Calculated properties

low-density amorphous InGaZnO4 (5.53 g/cm³), O atom (bonded to 2 In and 1 Ga at 1.86 to 2.15 Å), sample 3, generated by quenching, no defect introduced by r2SCAN meta-GGA (remark: such values missed their lab check; a learned potential made the glass; the sign means little, as η is near 1) → C_Q(¹⁷O) 5.04 MHz, electric field gradient asymmetry parameter 0.93